Calculated properties

DFT (PBEsol) predicts that the band of the O-H stretch of weakly hydrogen-bonded OH bonded to Si (the lower in wavenumber of 2 such; one mode per cell) at the reacting site before the step O-H* + BCl3 → O-BCl2* + HCl on α-cristobalite SiO2(101) with 4.9 single silanols per nm² (1.6 nm² cell) (remark: such values missed their lab check in r2SCAN+rVV10) has a harmonic wavenumber of 3493 cm⁻¹.